Within HSE, EuGdAlO4 (I4mm) is found to have a calculated direct band gap of 1.22 eV.
Ag3CrO6 (Cmc21) was studied in r²SCAN, where its number of electrons in occupied 4d states per Ag atom equals 9.4, its Ag 4d-band center vs. E_F (occupied states) equals -3.30 eV, its number of electrons in occupied 3d states per Cr atom equals 3.9, its Cr 3d-band center vs. E_F (occupied states) equals -4.93 eV, its number of electrons in occupied 2p states per O atom equals 4.8 and its O 2p-band center vs. E_F (occupied states) equals -3.68 eV.
Within r²SCAN, Ba2CePaO6 (Fm-3m) is found to have a number of electrons in occupied 6d states per Pa atom of 1.7, a barycentre of the filled part of the Pa 6d band referenced to the valence band edge E_v of -6.49 eV, a number of electrons in occupied 5f states per Pa atom of 1.6, a barycentre of the filled part of the Pa 5f band referenced to the valence band edge E_v of -5.20 eV, a number of electrons in occupied 2p states per O atom of 4.8 and a barycentre of the filled part of the O 2p band referenced to the valence band edge E_v of -5.42 eV.
Within r2SCAN+rVV10 shifted to the HSE06 gap, Rb3DyY2Se6 (C2/m) is found to have a n(0) of 2.25, an optical permittivity ε_opt of 5.07, a 589 nm refractive index of 2.39, an optical anisotropy Δn in the long-wavelength limit of 0.098, a Δn(589 nm) of 0.135 and an Abbe number of 12.
Cu2PtGa (P4/mmm) was studied in r²SCAN (remark: metallic, and in good metals electrons carry most of the heat), where its Pugh ratio (K/G) equals 3.54, its longitudinal wave speed c_L equals 4.46 km/s, its transverse acoustic velocity equals 2.02 km/s, its average elastic wave velocity v_m equals 2.28 km/s, its Debye temperature equals 288 K and its minimum lattice thermal conductivity equals 0.85 W/mK.
Within r²SCAN, Fe2Rh3Zn (P4/mmm) is found to have a modulus of rigidity of 102 GPa, a Young's modulus E of 263 GPa, a transverse contraction ratio of 0.29, a density of 10 g/cm^3, a bulk modulus under hydrostatic loading of 210 GPa and a universal anisotropy factor A_U of 0.25.
Within r2SCAN+rVV10, C20H32Cl2CuN4O12 (P-1) is found to have a spontaneous magnetization of 0.018 T.
Sr2BiPuO6 (C2/m) was studied in HSE, where its calculated energy band gap equals 2.36 eV.
Within r²SCAN, Fe4RhPd (F-43m) is found to have an optical dielectric constant (real part, 633 nm) of 1.9 and an ε_2 at 633 nm of 26.
BiAuOTe (P4/nmm) was studied in HSE, where its calculated energy band gap equals 0.52 eV.
Within r²SCAN, La2Pd4AgGe3 (P-4m2) (remark: metallic, and in good metals electrons carry most of the heat) is found to have a Pugh ratio (K/G) of 4.90, a longitudinal wave speed c_L of 4.10 km/s, a transverse acoustic velocity of 1.64 km/s, an average elastic wave velocity v_m of 1.86 km/s, a Debye temperature of 205 K and a minimum lattice thermal conductivity of 0.56 W/mK.
Within r2SCAN+rVV10 shifted to the HSE06 gap, LaAuSe2 (Pbcm) is found to have a n(0) of 3.10, an optical permittivity ε_opt of 9.62, a 589 nm refractive index of 3.70, an optical anisotropy Δn in the long-wavelength limit of 0.242, a Δn(589 nm) of 0.555 and a direct-transition absorption onset at α = 1 × 10⁴ cm⁻¹ of 1.99 eV.
Within HSE, ZnInON (Pmc21) is found to have a calculated direct band gap of 1.11 eV, a calculated band-gap energy (incl. SOC) of 1.09 eV and a calculated lowest direct energy gap with spin–orbit effects of 1.11 eV.
Within r²SCAN, Y2MgPd5Zn2 (P4/mbm) is found to have an EFG tensor eigenvalue V_zz for Y of -4.14 ×10²¹ V/m², an EFG asymmetry parameter η at the Y site of 0.97, an EFG tensor eigenvalue V_zz for Mg of -0.23 ×10²¹ V/m², an EFG asymmetry parameter η at the Mg site of 0.00, a magnitude of the Mg quadrupole coupling constant of 1.11 MHz and a max. NQR freq. (Mg) of 0.333 MHz.
Within r²SCAN, VCr2C2 (Cmcm) is found to have a volume scaling exponent of the magnetic moment of 2.92 and a bulk modulus under hydrostatic loading of 194 GPa.
RbPb2P5O15 (Pc) was studied in r²SCAN, where its enthalpy of formation equals -2.24 eV/atom.
Within r²SCAN, Mg4AuGa (P4/mmm) is found to have a C11 of 82.8 GPa, a C12 of 36.5 GPa, a C13 of 37.9 GPa, a C33 of 79.0 GPa, a C44 of 14.7 GPa and a C66 of 21.1 GPa.
Within r²SCAN, DyPtAs (P63/mmc) is found to have a N(E_F) of 0.22 per eV per atom.
Within r2SCAN+rVV10, CuP15 (P-1) is found to have an average Bader charge of Cu of 0.33 e and an average Bader charge of P of -0.02 e.
Within r2SCAN+rVV10, C13H15BrF4N2 (Cc) is found to have a number of electrons in occupied 2p states per C atom of 2.7, a barycentre of the filled part of the C 2p band referenced to the valence band edge E_v of -5.81 eV, a number of electrons in occupied 1s states per H atom of 0.7, a barycentre of the filled part of the H 1s band referenced to the valence band edge E_v of -5.75 eV, a number of electrons in occupied 2p states per N atom of 3.2 and a barycentre of the filled part of the N 2p band referenced to the valence band edge E_v of -5.64 eV.
Within r2SCAN+rVV10, CuCoMnSe3 (P21/m) is found to have a magnetization M of 0.22 Bohr magnetons per atom.
Within r²SCAN, CaRhAs2 (P4/nmm) is found to have an unscreened plasma frequency of 5.16 eV, a r.m.s. Fermi speed of 6.59 ×10⁵ m/s, a ρ_0λ product of 15.2 ×10⁻¹⁶ Ω m², a minimum unscreened plasma frequency of 1.35 eV, a largest principal value of ω_p of 6.24 eV and a resistivity–mean free path product along the best axis of 10.6 ×10⁻¹⁶ Ω m².
Within r²SCAN, Ta2Ni (Fmmm) is found to have a nearest-neighbour Ta–Ni distance of 2.61 Å.
FeNi5 (Cmmm) was studied in r²SCAN, where its free-carrier plasma energy without interband screening equals 6.56 eV, its smallest principal Drude plasma energy ħω_p equals 6.39 eV, its lowest plasmon energy equals 11.57 eV, its localized surface plasmon resonance quality factor −ε_1/ε_2 at 633 nm equals 0.40, its solar absorptance of an opaque sample equals 30 % and its visible light transmittance of a 10 nm film equals 16 %.